Simulation summary

- Ra2ScO3F (I4mm), at 300 K: r²SCAN third-order anharmonic force in classically sampled thermal configurations as a percent of the harmonic force 15, four-phonon share of heat-carrying phonon scattering in per cent 9, percentage of lattice thermal conductivity from wave-like tunnelling 5
- orthorhombic copper cadmium tin sulphide (Pmn2<sub>1</sub>), for T = 300 K: r²SCAN wavenumber below which vibrational modes carry 50% of the heat current 34 cm⁻¹, wavenumber below which vibrational modes carry 90% of the heat current 67 cm⁻¹